Calculated properties

crystal & case & functional & remark & quadrupole coupling C_Q of ¹⁷O [MHz] \\
\hline
amorphous InGaZnO4 of low density (4.75 g/cm³) & O atom (bonded to 1 Ga and 2 Zn; 3.62 Å from the defect) at an O vacancy (charge +2; the missing O was bonded to 2 Ga and 1 Zn; nearest metals Ga at 2.5 Å, Ga at 2.9 Å, Zn at 3.0 Å, Ga at 3.6 Å and In at 3.8 Å) & HSE06 on r²SCAN geometries & such values missed their lab check; a learned potential made the glass & 5.41 \\